Relaxed structures from a DFT study of ZrCp(NMe2)3 adsorbed on bare GaN(10-10)

They can include metastable forms and reference structures, such as a clean host or a free molecule. Learned potentials proposed many of the starting structures, and made any amorphous part.

A slab (C11Ga88H23N91Zr), relaxed in r2SCAN+rVV10 with the first 88 atoms held:
214
Lattice="14.069 0 0 -4.8031 12.853 0 0 0 33" pbc="T T F"
N 3.445 1.013 5
N 9.403 2.182 5
N 1.293 3.35 5
N 7.251 4.519 5
N -0.86 5.687 5
N 5.099 6.856 5
N 11.057 8.024 5
N 2.946 9.193 5
N 8.905 10.361 5
N 0.794 11.529 5
N 6.753 12.698 5
Ga 12.874 1.059 5.248
Ga 4.763 2.227 5.248
Ga 10.721 3.396 5.248
Ga 2.611 4.564 5.248
Ga 8.569 5.732 5.248
Ga 0.458 6.901 5.248
Ga 6.417 8.069 5.248
Ga -1.694 9.238 5.248
Ga 4.264 10.406 5.248
Ga -3.846 11.575 5.248
Ga 2.112 12.743 5.248
Ga 10.024 0.594 5.796
Ga 1.913 1.762 5.796
Ga 7.872 2.93 5.796
Ga -0.239 4.099 5.796
Ga 5.719 5.267 5.796
Ga -2.392 6.436 5.796
Ga 3.567 7.604 5.796
Ga 9.525 8.773 5.796
Ga 1.415 9.941 5.796
Ga 7.373 11.11 5.796
Ga -0.738 12.278 5.796
N 0.483 0.445 5.881
N 6.441 1.613 5.881
N 12.4 2.782 5.881
N 4.289 3.95 5.881
N 10.247 5.119 5.881
N 2.137 6.287 5.881
N 8.095 7.455 5.881
N -0.016 8.624 5.881
N 5.943 9.793 5.881
N -2.168 10.961 5.881
N 3.791 12.129 5.881
N 10.475 1.009 7.729
N 2.364 2.178 7.729
N 8.323 3.346 7.729
N 0.212 4.514 7.729
N 6.17 5.683 7.729
N -1.94 6.851 7.729
N 4.018 8.02 7.729
N 9.976 9.188 7.729
N 1.866 10.357 7.729
N 7.824 11.525 7.729
N -0.287 12.694 7.729
Ga 5.942 1.153 7.779
Ga 11.9 2.322 7.779
Ga 3.789 3.49 7.779
Ga 9.748 4.659 7.779
Ga 1.637 5.827 7.779
Ga 7.595 6.995 7.779
Ga -0.515 8.164 7.779
Ga 5.443 9.332 7.779
Ga -2.667 10.501 7.779
Ga 3.291 11.669 7.779
Ga 9.249 12.838 7.779
N 7.502 0.431 8.649
Ga 2.98 0.585 8.622
N 13.46 1.599 8.649
Ga 8.939 1.754 8.622
N 5.35 2.768 8.649
Ga 0.828 2.922 8.622
N 11.308 3.936 8.649
Ga 6.787 4.091 8.622
N 3.197 5.104 8.649
Ga -1.324 5.259 8.622
N 9.156 6.273 8.649
Ga 4.634 6.428 8.622
N 1.045 7.441 8.649
Ga 10.592 7.596 8.622
N 7.003 8.61 8.649
Ga 2.482 8.765 8.622
N -1.107 9.778 8.649
Ga 8.44 9.933 8.622
N 4.851 10.947 8.649
Ga 0.33 11.101 8.622
N -3.26 12.115 8.649
Ga 6.288 12.27 8.622
Ga 7.025 0 10.515
N 3.436 1.023 10.492
Ga 12.997 1.164 10.509
N 9.396 2.181 10.482
Ga 4.866 2.345 10.525
N 1.295 3.348 10.473
Ga 10.838 3.501 10.506
N 7.248 4.521 10.485
Ga 2.727 4.656 10.483
N -0.858 5.676 10.477
Ga 8.69 5.842 10.509
N 5.105 6.86 10.468
Ga 0.56 7.008 10.483
N 11.066 8.026 10.48
Ga 6.541 8.183 10.503
N 2.946 9.209 10.466
Ga -1.559 9.346 10.521
N 8.914 10.363 10.479
Ga 4.383 10.528 10.505
N 0.797 11.516 10.497
Ga -3.715 11.688 10.515
N 6.75 12.699 10.479
Ga 7.838 2.903 11.35
Ga 5.689 5.252 11.342
N 2.132 6.279 11.332
Ga 11.654 6.406 11.341
Ga 3.549 7.612 11.328
Ga 9.505 8.751 11.347
Ga 7.355 11.092 11.347
N 0.466 0.422 11.398
Ga 9.994 0.568 11.354
N 6.406 1.599 11.416
Ga 1.872 1.756 11.399
N 12.364 2.75 11.389
Ga -0.271 4.04 11.357
N 4.246 3.956 11.448
N 10.224 5.095 11.403
N 8.075 7.436 11.402
N -0.018 8.583 11.431
N 5.926 9.781 11.387
Ga 1.411 9.904 11.396
N -2.178 10.934 11.414
N 3.758 12.109 11.414
Ga -0.763 12.26 11.357
Ga 1.628 5.836 13.133
N 10.493 1.029 13.247
N 0.227 4.518 13.197
N -1.919 6.87 13.238
N 4.032 8.039 13.169
N 10.004 9.207 13.249
N 7.852 11.551 13.242
Ga 0.016 0.043 13.337
N 2.365 2.222 13.268
Ga 11.96 2.331 13.331
N 8.337 3.36 13.252
Ga 9.78 4.67 13.335
N 6.172 5.702 13.252
Ga 7.618 7.023 13.329
Ga -0.452 8.156 13.345
Ga 5.466 9.355 13.296
N 1.893 10.313 13.294
Ga -2.624 10.519 13.349
Ga 3.297 11.674 13.347
N -0.268 12.708 13.265
Ga 5.947 1.188 13.351
Ga 3.767 3.538 13.378
Ga -1.437 5.133 13.837
Ga 4.505 6.359 13.835
Ga 2.852 0.5 13.889
Ga 8.814 1.629 13.874
Ga 6.664 3.981 13.876
Ga 10.463 7.476 13.858
Ga 8.321 9.829 13.865
Ga 0.222 10.98 13.882
Ga 6.17 12.158 13.869
N 7.484 0.426 14.141
N -0.593 1.611 14.121
N 11.314 3.925 14.133
N 9.146 6.261 14.127
N 6.999 8.615 14.118
Ga 2.473 8.653 14.144
N 4.851 10.939 14.13
N -3.252 12.113 14.129
N 5.324 2.796 14.158
Ga 0.758 2.898 14.185
N 3.097 5.212 14.246
N 1.075 7.321 14.18
N -1.086 9.745 14.157
H -1.438 7.264 15.721
H 4.79 7.427 15.833
H 3.32 3.255 15.903
N 1.206 3.522 16.01
H 4.639 4.982 15.976
N 2.943 8.484 16.028
Zr 1.69 6.174 16.146
H 4.964 9.16 16.092
H 2.408 1.786 16.316
C 2.457 2.884 16.447
C 4.355 8.289 16.356
H 1.577 10.078 16.386
H -0.842 3.088 16.46
C -0.785 7.024 16.544
H 3.274 10.508 16.554
C 2.543 9.711 16.737
H 0.269 1.807 16.848
C 0.157 2.897 16.851
H -1.189 4.885 16.919
H 0.134 8.979 16.918
C 4.588 5.163 17.047
C -0.633 5.773 17.163
C 0.06 7.941 17.183
H 5.384 5.864 17.337
H 4.472 8.07 17.423
H 2.628 3.065 17.514
H 4.821 4.205 17.533
N 3.27 5.633 17.461
H 2.471 9.55 17.82
H 0.225 3.241 17.888
C 0.314 5.915 18.207
C 0.735 7.266 18.22
H 0.629 5.134 18.88
C 3.351 5.678 18.916
H 1.446 7.714 18.896
H 4.17 6.337 19.245
H 3.581 4.68 19.318
H 2.442 6.021 19.393

A slab (C11Ga88H23N91Zr), relaxed in r2SCAN+rVV10 with the first 88 atoms held:
214
Lattice="14.069 0 0 -4.8031 12.853 0 0 0 33" pbc="T T F"
N 3.445 1.013 5
N 9.403 2.182 5
N 1.293 3.35 5
N 7.251 4.519 5
N -0.86 5.687 5
N 5.099 6.856 5
N 11.057 8.024 5
N 2.946 9.193 5
N 8.905 10.361 5
N 0.794 11.529 5
N 6.753 12.698 5
Ga 12.874 1.059 5.248
Ga 4.763 2.227 5.248
Ga 10.721 3.396 5.248
Ga 2.611 4.564 5.248
Ga 8.569 5.732 5.248
Ga 0.458 6.901 5.248
Ga 6.417 8.069 5.248
Ga -1.694 9.238 5.248
Ga 4.264 10.406 5.248
Ga -3.846 11.575 5.248
Ga 2.112 12.743 5.248
Ga 10.024 0.594 5.796
Ga 1.913 1.762 5.796
Ga 7.872 2.93 5.796
Ga -0.239 4.099 5.796
Ga 5.719 5.267 5.796
Ga -2.392 6.436 5.796
Ga 3.567 7.604 5.796
Ga 9.525 8.773 5.796
Ga 1.415 9.941 5.796
Ga 7.373 11.11 5.796
Ga -0.738 12.278 5.796
N 0.483 0.445 5.881
N 6.441 1.613 5.881
N 12.4 2.782 5.881
N 4.289 3.95 5.881
N 10.247 5.119 5.881
N 2.137 6.287 5.881
N 8.095 7.455 5.881
N -0.016 8.624 5.881
N 5.943 9.793 5.881
N -2.168 10.961 5.881
N 3.791 12.129 5.881
N 10.475 1.009 7.729
N 2.364 2.178 7.729
N 8.323 3.346 7.729
N 0.212 4.514 7.729
N 6.17 5.683 7.729
N -1.94 6.851 7.729
N 4.018 8.02 7.729
N 9.976 9.188 7.729
N 1.866 10.357 7.729
N 7.824 11.525 7.729
N -0.287 12.694 7.729
Ga 5.942 1.153 7.779
Ga 11.9 2.322 7.779
Ga 3.789 3.49 7.779
Ga 9.748 4.659 7.779
Ga 1.637 5.827 7.779
Ga 7.595 6.995 7.779
Ga -0.515 8.164 7.779
Ga 5.443 9.332 7.779
Ga -2.667 10.501 7.779
Ga 3.291 11.669 7.779
Ga 9.249 12.838 7.779
N 7.502 0.431 8.649
Ga 2.98 0.585 8.622
N 13.46 1.599 8.649
Ga 8.939 1.754 8.622
N 5.35 2.768 8.649
Ga 0.828 2.922 8.622
N 11.308 3.936 8.649
Ga 6.787 4.091 8.622
N 3.197 5.104 8.649
Ga -1.324 5.259 8.622
N 9.156 6.273 8.649
Ga 4.634 6.428 8.622
N 1.045 7.441 8.649
Ga 10.592 7.596 8.622
N 7.003 8.61 8.649
Ga 2.482 8.765 8.622
N -1.107 9.778 8.649
Ga 8.44 9.933 8.622
N 4.851 10.947 8.649
Ga 0.33 11.101 8.622
N -3.26 12.115 8.649
Ga 6.288 12.27 8.622
Ga 7.037 0.005 10.51
N 3.446 1.014 10.478
Ga 12.993 1.169 10.504
N 9.394 2.193 10.488
Ga 4.886 2.339 10.508
N 1.295 3.352 10.476
Ga 10.83 3.513 10.512
N 7.254 4.518 10.475
Ga 2.736 4.675 10.506
N -0.872 5.694 10.485
Ga 8.679 5.837 10.496
N 5.11 6.848 10.483
Ga 0.574 7.009 10.505
N 11.061 8.03 10.471
Ga 6.544 8.169 10.516
N 2.951 9.194 10.479
Ga -1.575 9.351 10.504
N 8.91 10.349 10.487
Ga 4.387 10.516 10.508
N 0.797 11.53 10.48
Ga -3.73 11.682 10.507
N 6.753 12.7 10.48
Ga 9.993 0.575 11.343
Ga 1.888 1.738 11.346
Ga -0.266 4.077 11.333
Ga 3.547 7.576 11.339
Ga 1.39 9.915 11.345
Ga 7.35 11.083 11.341
Ga -0.763 12.256 11.347
N 0.459 0.425 11.402
N 6.421 1.592 11.398
N 12.376 2.765 11.39
Ga 7.827 2.921 11.387
N 4.266 3.93 11.39
N 10.209 5.119 11.42
Ga 5.707 5.225 11.378
N 2.115 6.271 11.393
Ga 11.638 6.436 11.372
N 8.093 7.419 11.428
N -0.038 8.604 11.397
Ga 9.522 8.736 11.378
N 5.926 9.768 11.401
N -2.192 10.942 11.399
N 3.772 12.107 11.404
N 10.498 1.03 13.246
N 2.387 2.196 13.241
N 0.241 4.531 13.23
N 6.2 5.69 13.234
N -1.955 6.878 13.243
N 4.036 8.039 13.245
N 1.888 10.373 13.245
N 7.845 11.548 13.243
N -0.261 12.719 13.241
Ga 0.01 0.013 13.333
Ga 5.963 1.215 13.332
Ga 11.929 2.346 13.307
N 8.329 3.377 13.264
Ga 3.844 3.509 13.32
Ga 9.755 4.68 13.305
Ga 1.671 5.848 13.321
Ga 7.62 6.995 13.318
Ga -0.502 8.182 13.315
N 9.999 9.167 13.252
Ga 5.469 9.35 13.324
Ga -2.656 10.515 13.319
Ga 3.316 11.694 13.335
Ga -1.433 5.165 13.821
Ga 4.522 6.304 13.845
Ga 8.335 9.824 13.844
Ga 2.862 0.473 13.869
Ga 8.809 1.651 13.855
Ga 0.712 2.81 13.866
Ga 2.352 8.644 13.867
Ga 0.208 10.996 13.857
Ga 6.164 12.157 13.869
N 7.498 0.432 14.129
N 13.452 1.605 14.134
N 5.356 2.784 14.119
N 11.314 3.956 14.079
N 3.195 5.099 14.119
N 1.03 7.432 14.128
N 7.017 8.601 14.112
N -1.11 9.782 14.115
N 4.852 10.938 14.137
N -3.263 12.109 14.133
Ga 6.725 4.05 14.167
Ga 10.559 7.553 14.179
N 9.122 6.232 14.331
H 6.012 6.402 15.934
H -1.285 6.916 16.027
H 10.698 3.093 16.142
N 7.095 4.573 16.084
N 10.816 7.742 16.102
H 4.998 4.957 16.205
H 7.282 8 16.165
H -1.346 8.647 16.245
H 9.261 9.181 16.194
H -3.172 9.867 16.219
H 7.535 2.529 16.517
H 5.827 2.927 16.514
C 5.955 5.439 16.451
Zr 9.148 5.853 16.547
C -1.843 7.713 16.522
C 10.278 9.029 16.564
H -1.893 5.191 16.739
C 6.816 3.301 16.797
C 10.526 3.738 16.989
C 11.305 4.875 17.285
C 7.32 8.077 17.257
H 5.958 5.65 17.526
H 7.612 9.112 17.485
H -1.753 7.57 17.604
H 6.297 7.944 17.636
H 10.225 9.061 17.659
H 6.846 3.45 17.881
N 8.239 7.133 17.876
C 9.533 3.635 17.98
H 8.811 2.847 18.067
C 10.778 5.482 18.453
C 9.683 4.704 18.879
H 11.151 6.375 18.93
C 8.302 7.442 19.292
H 8.462 8.52 19.437
H 9.053 4.883 19.735
H 9.106 6.92 19.799
H 7.355 7.194 19.793
